Simulation summary

compound  symmetry  system  theory  calculated smallest direct gap [eV]
PbGe8Si3  P3m1  at 4 GPa  r²SCAN50  1.769
rhombohedral CdB2SiO6  No. 148  same cell size and shape as CdB2GeO6  mBJ  6.187